First-principles data

Formula; System; Functional; Result
Ca+Zr co-substituted GaN in the zinc blende structure (cation site fractions: Ca 16.7%, Zr 16.7%); zero pressure, one Ga32Ca8Zr8N48 SQS; r2SCAN+rVV10; "effective coordination number of Ga 3.9; average bond distance of Ga to its bonded neighbors 1.965 Å; effective coordination number of Zr 4.0; average bond distance of Zr to its bonded neighbors 2.069 Å; effective coordination number of Ca 4.0; average bond distance of Ca to its bonded neighbors 2.286 Å"
Ga-doped monoclinic HfO2 (P21/c) with Ga on 18.8% of cation sites and charge-compensating vacancies on 4.69% of O sites; zero pressure, one Hf26Ga6O61 SQS; r2SCAN+rVV10; "effective coordination number of Ga 4.9; average bond distance of Ga to its bonded neighbors 1.950 Å; effective coordination number of Hf 6.4; average bond distance of Hf to its bonded neighbors 2.111 Å; effective coordination number of O 3.2; average bond distance of O to its bonded neighbors 2.081 Å"
Mg+Si co-substituted GaN in the zinc blende structure (cation site fractions: Mg 4.17%, Si 4.17%); zero pressure, one Ga44Mg2Si2N48 SQS; r2SCAN+rVV10; "effective coordination number of Ga 4.0; average bond distance of Ga to its bonded neighbors 1.943 Å; effective coordination number of Si 4.0; average bond distance of Si to its bonded neighbors 1.774 Å; effective coordination number of Mg 4.0; average bond distance of Mg to its bonded neighbors 2.026 Å"
rock salt GaN with Zn on 12.5% of the cation sites and Ti on 12.5% of the cation sites; stress-free, one quasi-random Ga36Zn6Ti6N48 cell; r2SCAN+rVV10; "effective coordination number of Ga 5.9; average bond distance of Ga to its bonded neighbors 2.105 Å; effective coordination number of Ti 5.6; average bond distance of Ti to its bonded neighbors 2.071 Å; effective coordination number of Zn 5.9; average bond distance of Zn to its bonded neighbors 2.180 Å"
wurtzite-type GaN with lithium substituted on 12.5% and niobium on 12.5% of the cation sites; zero pressure, one Ga36Li6Nb6N48 SQS; r2SCAN+rVV10; "effective coordination number of Ga 3.8; average bond distance of Ga to its bonded neighbors 1.939 Å; effective coordination number of Nb 3.8; average bond distance of Nb to its bonded neighbors 1.957 Å; effective coordination number of Li 3.7; average bond distance of Li to its bonded neighbors 2.021 Å"
wurtzite Ga0.75Sc0.25N with compensating vacancies on 4.17% of the cation sites and compensating vacancies on 4.17% of the N sites; stress-free, one quasi-random Ga34Sc12N46 cell; r2SCAN+rVV10; "effective coordination number of Ga 3.9; average bond distance of Ga to its bonded neighbors 1.946 Å; effective coordination number of Sc 3.9; average bond distance of Sc to its bonded neighbors 2.094 Å; effective coordination number of N 3.8; average bond distance of N to its bonded neighbors 1.973 Å"
zb-GaN with 12.5% of the cations replaced by Ca and 4.17% of the N sites left vacant for charge compensation; zero pressure, one Ga42Ca6N46 SQS; r2SCAN+rVV10; "effective coordination number of Ga 3.8; average bond distance of Ga to its bonded neighbors 1.943 Å; effective coordination number of Ca 3.5; average bond distance of Ca to its bonded neighbors 2.270 Å; effective coordination number of N 3.7; average bond distance of N to its bonded neighbors 1.952 Å"
layered hexagonal (held flat) Ga0.75Sc0.25N with Y on 4.17% of the cation sites; stress-free, one quasi-random Ga34Sc12Y2N48 cell; r2SCAN+rVV10; "effective coordination number of Ga 3.9; average bond distance of Ga to its bonded neighbors 1.991 Å; effective coordination number of Sc 4.6; average bond distance of Sc to its bonded neighbors 2.123 Å; effective coordination number of Y 4.8; average bond distance of Y to its bonded neighbors 2.231 Å"
wurtzite GaN with Zn on 12.5% of the cation sites and Mo on 4.17% of the cation sites; stress-free, one quasi-random Ga40Zn6Mo2N48 cell; r2SCAN+rVV10; "effective coordination number of Ga 3.9; average bond distance of Ga to its bonded neighbors 1.941 Å; effective coordination number of Zn 3.9; average bond distance of Zn to its bonded neighbors 2.016 Å; effective coordination number of Mo 3.9; average bond distance of Mo to its bonded neighbors 1.871 Å"
ZrO2:Ga,Sc (P21/c monoclinic), Ga on 3.12% and Sc on 3.12% of cation sites, compensating vacancies on 1.56% of O sites; zero pressure, one Zr30GaScO63 SQS; r2SCAN+rVV10; "effective coordination number of Ga 5.1; average bond distance of Ga to its bonded neighbors 1.984 Å; effective coordination number of Zr 6.7; average bond distance of Zr to its bonded neighbors 2.138 Å; effective coordination number of Sc 6.5; average bond distance of Sc to its bonded neighbors 2.156 Å"
zinc blende GaN doped with 8.33% Sb on the cation sites; zero pressure, one Ga44Sb4N48 SQS; r2SCAN+rVV10; "effective coordination number of Ga 4.0; average bond distance of Ga to its bonded neighbors 1.953 Å; effective coordination number of Sb 3.8; average bond distance of Sb to its bonded neighbors 2.176 Å; effective coordination number of N 3.9; average bond distance of N to its bonded neighbors 1.960 Å"
wurtzite Ga0.75Sc0.25N containing 8.33 at.% lanthanum relative to total cations; zero pressure, one Ga32Sc12La4N48 SQS; r2SCAN+rVV10; "effective coordination number of Ga 4.0; average bond distance of Ga to its bonded neighbors 1.965 Å; effective coordination number of La 4.0; average bond distance of La to its bonded neighbors 2.333 Å; effective coordination number of Sc 4.0; average bond distance of Sc to its bonded neighbors 2.091 Å"
wurtzite GaN with Y on 33.3% of the cation sites; (0001) film at -1% biaxial strain, one quasi-random Ga32Y16N48 cell; r2SCAN+rVV10; "effective coordination number of Ga 4.0; average bond distance of Ga to its bonded neighbors 1.967 Å; effective coordination number of Y 4.0; average bond distance of Y to its bonded neighbors 2.224 Å; effective coordination number of N 3.6; average bond distance of N to its bonded neighbors 2.014 Å"
Zn+Si co-substituted GaN in the zinc blende structure (cation site fractions: Zn 4.17%, Si 4.17%); zero pressure, one Ga44Zn2Si2N48 SQS; r2SCAN+rVV10; "effective coordination number of Ga 4.0; average bond distance of Ga to its bonded neighbors 1.942 Å; effective coordination number of Si 4.0; average bond distance of Si to its bonded neighbors 1.774 Å; effective coordination number of Zn 4.0; average bond distance of Zn to its bonded neighbors 2.009 Å"
wurtzite GaN containing 33.3 at.% erbium relative to total cations; zero pressure, one Ga32Er16N48 SQS; r2SCAN+rVV10; "effective coordination number of Ga 4.0; average bond distance of Ga to its bonded neighbors 1.971 Å; effective coordination number of Er 4.0; average bond distance of Er to its bonded neighbors 2.211 Å; effective coordination number of N 3.6; average bond distance of N to its bonded neighbors 2.018 Å"
wurtzite GaN containing 33.3 at.% lanthanum relative to total cations; (0001) film, 0% epitaxial strain, one Ga32La16N48 SQS supercell; r2SCAN+rVV10; "effective coordination number of Ga 3.9; average bond distance of Ga to its bonded neighbors 1.981 Å; effective coordination number of La 4.0; average bond distance of La to its bonded neighbors 2.376 Å; effective coordination number of N 3.2; average bond distance of N to its bonded neighbors 2.019 Å"